Simulation summary

formula & space group & case & theory & remark & surface energy [J/m2] \\
\hline
triclinic Ni7Ta3(21-3) slab & P-1 & spin-unpolarized & r2SCAN meta-GGA & - & 2.67 \\
rhombohedral Ge3NaSbTe5(10-14) slab & R3m & - & r2SCAN+rVV10 & may be polar & 0.43 \\
TiBi2 & I4/mcm & (321) surface & r2SCAN meta-GGA & - & 0.71 \\
rhombohedral Ag17AlPt9(01-12) slab & R3m & - & r2SCAN meta-GGA & - & 1.34 \\
orthorhombic GaHfRh(210) slab & Pnma & - & r2SCAN meta-GGA & - & 1.60 \\
hexagonal Co4FeTh(21-30) slab & P-6m2 & - & r2SCAN meta-GGA & - & 1.91 \\
cubic MgSe4Y2(310) slab & Fd-3m & - & r2SCAN meta-GGA & - & 0.65 \\
La4ThTi2O12 & C2/m & (11-2) surface & r2SCAN meta-GGA & - & 0.74 \\
Mg2ZnTe3 & Cc & (33-1) surface & r2SCAN+rVV10 & - & 0.45 \\
rhombohedral C3Ga2V5(01-18) slab & R-3m & - & r2SCAN meta-GGA & - & 2.31 \\
Th2Ir6B & Fm-3m & (111) surface & r2SCAN meta-GGA & - & 1.96 \\
tetragonal Bi2MgSn(211) slab & I-42d & - & r2SCAN+rVV10 & - & 0.50 \\
Ca2Si5N8 & Cc & (110) surface & r2SCAN meta-GGA & - & 1.86 \\
orthorhombic Cu2GeSSe2(100) slab & Cmc2_1 & - & r2SCAN+rVV10 & - & 0.35 \\
rhombohedral Au2Cd3(20-25) slab & R-3m & - & r2SCAN meta-GGA & - & 0.65 \\
cubic Ge7Ru3(110) slab & Im-3m & - & r2SCAN meta-GGA & - & 1.27 \\